First-principles data

At the r2SCAN meta-GGA level, Li₂InAl [Pmma] shows a density of 3.64 g/cm³, an energy above competing phases of 11 meV/atom, a cohesive energy of 2.56 eV/atom and a states at Fermi level of 0.13 per eV per atom.
According to r²SCAN+rVV10, CsScP₂Se₆ [P2₁2₁2₁] has a density of 4.34 g/cm³ and a cohesive energy of 3.69 eV/atom.
At the DFT (PBEsol) level, LiPd₂Ag₂ [P6₃/mmc] shows a density of 9.66 g/cm³, an energy above competing phases of 40 meV/atom and a states at Fermi level of 0.40 per eV per atom.
According to r²SCAN+rVV10, RbZnBrCl2 [Pnma] has a density of 3.45 g/cm³, an energy above competing phases of 21 meV/atom and a cohesive energy of 3.00 eV/atom.
According to r²SCAN+rVV10, Mg₂PbAs₂ [P-3m1] has a density of 5.55 g/cm³, an energy above competing phases of 10 meV/atom and a cohesive energy of 3.12 eV/atom.
According to r2SCAN meta-GGA, ScMg₃B₈ [P6/mmm] has a density of 2.92 g/cm³, an energy above competing phases of 7 meV/atom, a cohesive energy of 5.25 eV/atom and a states at Fermi level of 0.19 per eV per atom.
At the r²SCAN+rVV10 level, MgGeTe₂ [R-3m] shows a density of 5.52 g/cm³, an energy above competing phases of 80 meV/atom and a cohesive energy of 3.19 eV/atom.
At the r2SCAN meta-GGA level, MgScAlO₄ [Imma] shows a density of 3.55 g/cm³ and a cohesive energy of 6.31 eV/atom.
According to r²SCAN+rVV10, LiGaGe6 [P61] has a density of 4.85 g/cm³, an energy above competing phases of 60 meV/atom and a cohesive energy of 3.69 eV/atom.
At the r2SCAN meta-GGA level, Mg3WN4 [Pmn21] shows a density of 5.05 g/cm³, an energy above competing phases of -153 meV/atom and a cohesive energy of 5.11 eV/atom.
At the r2SCAN meta-GGA level, DyCu2Si2 [I4/mmm] shows a density of 7.42 g/cm³, an energy above competing phases of -122 meV/atom and a states at Fermi level of 0.23 per eV per atom.
According to r2SCAN meta-GGA, Li₂TaIrTe₄ [P-3m1] (non-spin-polarized) has a density of 8.15 g/cm³, a cohesive energy of 3.96 eV/atom and a states at Fermi level of 0.181 per eV per atom.
At the r2SCAN meta-GGA level, Li₃YAs₂ [P-3m1] shows a density of 4.12 g/cm³, an energy above competing phases of -6 meV/atom and a cohesive energy of 3.59 eV/atom.
At the r²SCAN+U level, NbV3O4(PO4)4 [P4] shows a density of 3.57 g/cm³ and an energy above competing phases of 7 meV/atom.
At the r2SCAN meta-GGA level, BaAl₂(CN₂)₄ [P2₁2₁2] shows a density of 3.06 g/cm³, an energy above competing phases of 54 meV/atom and a cohesive energy of 5.84 eV/atom.
According to r²SCAN+rVV10, Li3Pb2Lu3Te8 [P2/m] has a density of 6.89 g/cm³, an energy above competing phases of 40 meV/atom and a cohesive energy of 3.98 eV/atom.
At the r2SCAN meta-GGA level, UMoO₆ [P4/nmm] shows a density of 3.63 g/cm³, an energy above competing phases of 51 meV/atom and a cohesive energy of 6.15 eV/atom.
According to r2SCAN meta-GGA, L21 Fe₂TiGe has a density of 8.19 g/cm³, an energy above competing phases of 97 meV/atom and a cohesive energy of 4.76 eV/atom.
According to r²SCAN+U, Mn₂IrO₆ [P4₂/mnm] has a density of 7.36 g/cm³ and a states at Fermi level of 0.15 per eV per atom.
According to r2SCAN meta-GGA, AgCuGeSe₃ [Cc] has a density of 5.66 g/cm³, an energy above competing phases of 20 meV/atom and a cohesive energy of 3.30 eV/atom.
According to r²SCAN+rVV10, SiSF₈ [R3] has a density of 1.70 g/cm³, an energy above competing phases of 84 meV/atom and a cohesive energy of 4.03 eV/atom.
According to r2SCAN meta-GGA, Ba2Al6SnTe12 [C2] has a density of 4.71 g/cm³, an energy above competing phases of 18 meV/atom and a cohesive energy of 3.54 eV/atom.
According to r²SCAN+rVV10, LuScBr₄Cl₂ [C2/m] has a density of 4.29 g/cm³ and a cohesive energy of 4.33 eV/atom.
According to r²SCAN+rVV10, Cs4TlInSb4 [Pnma] has a density of 5.01 g/cm³, an energy above competing phases of 14 meV/atom and a cohesive energy of 2.45 eV/atom.